SnZnIrCa (Cmc2₁, #36) | r2SCAN meta-GGA | n(Sn 5p) per atom summed over filled states 3.4 | barycentre of the filled part of the Sn 5p band referenced to the Fermi energy -3.04 eV
Sr₇Sb₃N₂ (I4/mmm, #139) | r2SCAN+rVV10 | n(Sb 5s) per atom summed over filled states 1.8 | barycentre of the filled part of the Sb 5s band referenced to the Fermi energy -7.84 eV | n(Sb 5p) per atom summed over filled states 4.9 | barycentre of the filled part of the Sb 5p band referenced to the Fermi energy -0.94 eV | n(N 2p) per atom summed over filled states 4.8 | barycentre of the filled part of the N 2p band referenced to the Fermi energy -0.91 eV
PdIrRh (Pmmn, #59) | r2SCAN meta-GGA | n(Rh 4d) per atom summed over filled states 8.2 | barycentre of the filled part of the Rh 4d band referenced to the Fermi energy -2.91 eV | n(Ir 5d) per atom summed over filled states 7.8 | barycentre of the filled part of the Ir 5d band referenced to the Fermi energy -3.84 eV | n(Pd 4d) per atom summed over filled states 9.2 | barycentre of the filled part of the Pd 4d band referenced to the Fermi energy -3.06 eV
C₁₀H₁₂O₃N₂ (P1, #1) | r2SCAN+rVV10 | n(N 2p) per atom summed over filled states 3.6 | centroid of the occupied N 2p PDOS (E_VBM = 0) -4.56 eV
C18H15FN2O2 (P-1) | r2SCAN+rVV10 | n(N 2p) per atom summed over filled states 3.1 | centroid of the occupied N 2p PDOS (E_VBM = 0) -4.67 eV | n(F 2p) per atom summed over filled states 5.2 | centroid of the occupied F 2p PDOS (E_VBM = 0) -6.30 eV
tungsten aluminum boride MAB phase | r2SCAN meta-GGA | n(W 5d) per atom summed over filled states 5.1 | barycentre of the filled part of the W 5d band referenced to the Fermi energy -3.83 eV | n(Al 3p) per atom summed over filled states 2.1 | barycentre of the filled part of the Al 3p band referenced to the Fermi energy -5.00 eV | n(B 2p) per atom summed over filled states 2.5 | barycentre of the filled part of the B 2p band referenced to the Fermi energy -6.35 eV
AgCu₃ (P4/mmm, #123) | r2SCAN meta-GGA | n(Cu 3d) per atom summed over filled states 9.8 | barycentre of the filled part of the Cu 3d band referenced to the Fermi energy -2.83 eV | n(Ag 4d) per atom summed over filled states 9.8 | barycentre of the filled part of the Ag 4d band referenced to the Fermi energy -5.25 eV
In₃Ir₂NiY₃ (P6̄2m, #189) | r2SCAN meta-GGA | n(In 5s) per atom summed over filled states 1.1 | barycentre of the filled part of the In 5s band referenced to the Fermi energy -6.02 eV | n(In 5p) per atom summed over filled states 2.2 | barycentre of the filled part of the In 5p band referenced to the Fermi energy -2.81 eV
C₆H₄Cl₂O₂ (P2₁/c, #14) | r2SCAN+rVV10 | n(Cl 3p) per atom summed over filled states 5.0 | centroid of the occupied Cl 3p PDOS (E_VBM = 0) -3.60 eV
Ag₂CaF₈ (I422, #97) | r2SCAN meta-GGA | n(Ag 4d) per atom summed over filled states 8.9 | centroid of the occupied Ag 4d PDOS (E_VBM = 0) -3.00 eV | n(F 2p) per atom summed over filled states 5.6 | centroid of the occupied F 2p PDOS (E_VBM = 0) -2.14 eV
ULi₄F₈ (Pnma, #62) | r2SCAN+U | n(U 6d) per atom summed over filled states 1.2 | centroid of the occupied U 6d PDOS (E_VBM = 0) -5.75 eV | n(U 5f) per atom summed over filled states 2.6 | centroid of the occupied U 5f PDOS (E_VBM = 0) -1.08 eV | n(F 2p) per atom summed over filled states 5.6 | centroid of the occupied F 2p PDOS (E_VBM = 0) -4.64 eV
Sc₃S₂ (R3̄c, #167) | r2SCAN meta-GGA | n(Sc 3d) per atom summed over filled states 2.0 | barycentre of the filled part of the Sc 3d band referenced to the Fermi energy -2.29 eV | n(S 3p) per atom summed over filled states 4.7 | barycentre of the filled part of the S 3p band referenced to the Fermi energy -5.39 eV
Sn₂Ba₂Ge (C2/m, #12) | r2SCAN meta-GGA | n(Ba 5p) per atom summed over filled states 6.0 | barycentre of the filled part of the Ba 5p band referenced to the Fermi energy -14.31 eV | n(Sn 5s) per atom summed over filled states 1.6 | barycentre of the filled part of the Sn 5s band referenced to the Fermi energy -7.08 eV | n(Sn 5p) per atom summed over filled states 3.2 | barycentre of the filled part of the Sn 5p band referenced to the Fermi energy -2.16 eV
Sr2Rh2Sn3 (C2/m) | r2SCAN meta-GGA | n(Rh 4d) per atom summed over filled states 8.6 | barycentre of the filled part of the Rh 4d band referenced to the Fermi energy -2.31 eV | n(Sn 5s) per atom summed over filled states 1.5 | barycentre of the filled part of the Sn 5s band referenced to the Fermi energy -7.68 eV | n(Sn 5p) per atom summed over filled states 3.0 | barycentre of the filled part of the Sn 5p band referenced to the Fermi energy -2.97 eV
RhYP (I4₁md, #109) | r2SCAN meta-GGA | n(Y 4d) per atom summed over filled states 2.0 | barycentre of the filled part of the Y 4d band referenced to the Fermi energy -2.84 eV | n(Rh 4d) per atom summed over filled states 8.4 | barycentre of the filled part of the Rh 4d band referenced to the Fermi energy -2.86 eV | n(P 3p) per atom summed over filled states 3.7 | barycentre of the filled part of the P 3p band referenced to the Fermi energy -3.99 eV
TaRh₂Ge (Cmcm, #63) | r2SCAN meta-GGA | n(Ge 4p) per atom summed over filled states 2.9 | barycentre of the filled part of the Ge 4p band referenced to the Fermi energy -4.60 eV
ScCe₃Tl₃S₈ (R3̄m, #166) | r2SCAN+rVV10 | n(Tl 6s) per atom summed over filled states 1.9 | barycentre of the filled part of the Tl 6s band referenced to the Fermi energy -4.70 eV | n(Tl 6p) per atom summed over filled states 0.9 | n(Ce 5d) per atom summed over filled states 1.9 | n(Ce 4f) per atom summed over filled states 1.1 | barycentre of the filled part of the Ce 4f band referenced to the Fermi energy -0.65 eV
Ag₃SeF (P2₁/c, #14) | r2SCAN meta-GGA | n(Ag 4d) per atom summed over filled states 9.8 | centroid of the occupied Ag 4d PDOS (E_VBM = 0) -3.38 eV | n(Se 4p) per atom summed over filled states 4.8 | centroid of the occupied Se 4p PDOS (E_VBM = 0) -2.89 eV | n(F 2p) per atom summed over filled states 5.7 | centroid of the occupied F 2p PDOS (E_VBM = 0) -3.97 eV
PtGe₄ (P4/nbm, #125) | r2SCAN meta-GGA | n(Pt 5d) per atom summed over filled states 8.8 | barycentre of the filled part of the Pt 5d band referenced to the Fermi energy -4.53 eV | n(Ge 4s) per atom summed over filled states 1.6 | barycentre of the filled part of the Ge 4s band referenced to the Fermi energy -8.06 eV | n(Ge 4p) per atom summed over filled states 2.4 | barycentre of the filled part of the Ge 4p band referenced to the Fermi energy -4.12 eV
PtCa₂ (P6̄2m, #189) | r2SCAN meta-GGA | n(Pt 5d) per atom summed over filled states 9.5 | barycentre of the filled part of the Pt 5d band referenced to the Fermi energy -2.99 eV
In₃Zn₂Sr (C2/m, #12) | r2SCAN meta-GGA | n(Zn 3d) per atom summed over filled states 10 | barycentre of the filled part of the Zn 3d band referenced to the Fermi energy -7.62 eV | n(In 5s) per atom summed over filled states 1.4 | barycentre of the filled part of the In 5s band referenced to the Fermi energy -5.39 eV | n(In 5p) per atom summed over filled states 2.5 | barycentre of the filled part of the In 5p band referenced to the Fermi energy -2.89 eV
Sr₄Sb₂N (I4/mmm, #139) | r2SCAN+rVV10 | n(Sb 5s) per atom summed over filled states 1.8 | barycentre of the filled part of the Sb 5s band referenced to the Fermi energy -7.76 eV | n(Sb 5p) per atom summed over filled states 4.8 | barycentre of the filled part of the Sb 5p band referenced to the Fermi energy -0.82 eV | n(N 2p) per atom summed over filled states 4.7 | barycentre of the filled part of the N 2p band referenced to the Fermi energy -1.10 eV
PtTe₂F (C2/m, #12) | r2SCAN+rVV10 | n(F 2p) per atom summed over filled states 5.5 | centroid of the occupied F 2p PDOS (E_VBM = 0) -5.29 eV
IrRh₅ (Amm2, #38) | r2SCAN meta-GGA | n(Rh 4d) per atom summed over filled states 8.1 | barycentre of the filled part of the Rh 4d band referenced to the Fermi energy -3.28 eV | n(Ir 5d) per atom summed over filled states 7.8 | barycentre of the filled part of the Ir 5d band referenced to the Fermi energy -3.87 eV